First-principles data

[r2SCAN+U] SrCuF4 (space group I4/mcm): formation energy per atom = -3.08 eV/atom